[HSE06+D3] ZnAlAsS (space group R3m, #160): calculated Eg = 2.34 eV